First-principles data

According to DFT (r2SCAN), IrMg2Y in Pnma, No. 62 has a closest Mg–Ir contact distance of 2.74 angstrom and a closest Y–Ir contact distance of 2.85 angstrom. At the r2SCAN+rVV10 level, La6InTe5 in C2/m shows a C46 of 23.3 GPa.